r2SCAN+rVV10 gives tetragonal Sn3Ca9O2 in P4/mmm, #123 a V/N of 24.6 Å³ per atom.